Simulation summary

3C-CSi (F-43m), V$_{\mathrm{C}}$-O$_{\mathrm{C}}$ associate, 3C polytype, charge +1, spin 1/2, about Cs symmetry, nucleus: C with 4 Si at 1.87 to 2.02 Å, 3.42 Å from the atom with the most spin, mean of 2 alike by PBEsol on HSE06 geometries -> isotropic HFCC for ¹³C 41.7 MHz, axial component b of the carbon-13 hyperfine tensor (A∥ = a + 2b) 4.08 MHz, Voronoi spin population of the atom 0.046 electrons